1. SnSi2S6 (space group #15), temp. 300 K: DFT-r2SCAN cubic-to-harmonic force ratio in percent at classical thermal displacements 16, percentage of the inverse lifetime of heat-carrying phonons due to four-phonon collisions 15, wave-like tunneling share of κL in percent 5